First-principles data

HSE06 on r2SCAN geometries gives a Zn atom (bonded to 4 O; 3.31 Å from the defect) at an O vacancy (charge 0; the missing O was bonded to 1 In and 3 Zn; nearest metals In at 1.9 Å, Zn at 2.0 Å, Zn at 2.5 Å, Zn at 2.6 Å and Zn at 3.3 Å) in amorphous In-Zn oxide (In:Zn = 1:2) (remark: such values missed their lab check; a learned potential made the glass; the structure isn't a minimum in HSE06; includes a lasting rearrangement of the glass) a zinc-67 quadrupolar coupling C_Q of -17.0 MHz.